1. GaAsO4 in I41md: PBE enthalpy of formation -1.37 eV/atom [measured: GaAsO4 (P3121): formation enthalpy = -240.6 kcal/mol (298 K)]
2. FePO4 in Pbca: r2SCAN+U enthalpy of formation -2.17 eV/atom [measured: FePO4 (phase not stated): formation enthalpy = -299.6 kcal/mol, or -2.165 eV/atom (298 K)]
3. ullmannite-type IrSbSe: r2SCAN enthalpy of formation -0.55 eV/atom
4. AlB2-type CaSi<sub>2</sub>: r2SCAN enthalpy of formation -0.34 eV/atom [measured: CaSi2 (C12, R-3m): formation enthalpy = -151 kJ/mol (298 K)]
5. CuAlI<sub>4</sub> in P-42c, #112: PBE enthalpy of formation -0.52 eV/atom
6. Mn<sub>3</sub>IrSi in P2<sub>1</sub>3, #198: PBE enthalpy of formation -0.28 eV/atom
7. Hf<sub>2</sub>NiAsP in P6<sub>3</sub>/mmc, #194: r2SCAN enthalpy of formation -1.15 eV/atom
8. Na<sub>2</sub>Cu<sub>2</sub>Mn<sub>2</sub>Cl<sub>11</sub> in P-1, #2: r2SCAN+U enthalpy of formation -1.28 eV/atom
9. Mn<sub>3</sub>V<sub>2</sub>SbO<sub>12</sub> in Cc, #9: r2SCAN+U enthalpy of formation -2.05 eV/atom
10. K<sub>5</sub>BeO<sub>3</sub>I in Ima2, #46: r2SCAN enthalpy of formation -1.67 eV/atom
11. LaCo<sub>4</sub>B in P6/mmm, #191, nonmagnetic calculation: r2SCAN enthalpy of formation 0.04 eV/atom
12. UCr4C4 in I4/m, no spin: r2SCAN enthalpy of formation -0.09 eV/atom
13. double perovskite CaMnTi<sub>2</sub>O<sub>6</sub> in P4<sub>2</sub>mc, #105: r2SCAN+U enthalpy of formation -3.13 eV/atom
14. CsHgScTe<sub>3</sub> in Cmcm, #63: r2SCAN enthalpy of formation -1.05 eV/atom
15. Cs<sub>2</sub>HgTe in Fm-3m, #225: PBE enthalpy of formation -0.78 eV/atom
16. CsGdPt<sub>6</sub>B<sub>2</sub> in P6/mmm, #191: r2SCAN enthalpy of formation -0.56 eV/atom
17. MgZn<sub>2</sub>W<sub>3</sub>O<sub>12</sub> in R3m, #160: PBE enthalpy of formation -2.12 eV/atom
18. Mg<sub>3</sub>SiSe<sub>4</sub>Cl<sub>2</sub> in Pnma, #62: r2SCAN enthalpy of formation -1.40 eV/atom
19. β-Y<sub>2</sub>Si<sub>2</sub>O<sub>7</sub>: r2SCAN enthalpy of formation -3.50 eV/atom
20. B27 HfB: r2SCAN enthalpy of formation -0.80 eV/atom [measured: HfB (phase not stated): formation enthalpy = -47 kcal/mol (298 K)]
21. Eu<sub>6</sub>In<sub>2</sub>HCl in Fm-3m, #225: r2SCAN enthalpy of formation -0.70 eV/atom
22. Cs<sub>2</sub>CaLuI<sub>6</sub> in P-6m2, #187: r2SCAN enthalpy of formation -1.67 eV/atom
23. TaCo2IrH in Pmma: r2SCAN enthalpy of formation -0.21 eV/atom
24. Lu<sub>2</sub>MgB<sub>4</sub>O<sub>10</sub> in P2<sub>1</sub>/c, #14: r2SCAN enthalpy of formation -3.11 eV/atom